First-principles data

According to optB88-vdW//rev-vdW-DF2, the reaction Ir(MeCp)(chd)* → Ir(cyclo[C(CH2)CHCHCHCH])(chd)* + H* on Ir(211) precovered with 1.6 (MeCp) per nm² (1.82 nm² cell, chd: 1,3-cyclohexadiene) (remark: the same calculation in rev-vdW-DF2 missed its lab check on clean surfaces' barriers) has an apparent activation barrier, referenced to the gas-phase reactant of -2.15 eV and a ΔEa,app (covered − clean), with gas-phase reference states of 1.06 eV.

According to r2SCAN+rVV10//rev-vdW-DF2, the dissociation of adsorbed MoOF₄ into adsorbed MoOF₃ and F on O-precovered Mo(110) (10.7 O atoms per nm²) (simulation cell of 1.12 nm² in the surface plane) (remark: the same calculation in rev-vdW-DF2 missed its lab check on clean surfaces' barriers; the layer has a lower arrangement that the search missed; the layer rearranges into a higher form than its reference, and a lower one may exist) has an apparent activation barrier, referenced to the gas-phase reactant of -1.70 eV and a ΔEa,app (covered − clean), with gas-phase reference states of 2.41 eV.

According to optB88-vdW//rev-vdW-DF2, the reaction RuCp2* → Ru(Cp)* + (Cp)* on Ru(0001) (remark: the same calculation in rev-vdW-DF2 missed its lab check; the saddle is mainly another motion than the bond's breaking) has an apparent activation barrier, referenced to the gas-phase reactant of 0.15 eV.